compound, case, functional, remark, initial-state O 1s binding-energy shift (relative to its element's mean in the defect-free film) [eV], initial-state O 1s binding-energy shift (relative to the same atom without the defect) [eV]
a-InGaZnO4 model prepared by cooling at 270 K/ps, "O atom (bonded to 1 In, 1 Ga and 1 Zn; 3.64 Å from the defect) at an O vacancy (charge 0; the missing O was bonded to 2 In and 1 Zn; nearest metals Zn at 1.7 Å, In at 1.9 Å, In at 2.4 Å, Zn at 2.9 Å and Zn at 3.1 Å)", DFT-r2SCAN, not checked against measurements; a learned potential made the glass; with the core hole its sign may differ, -0.49, -0.18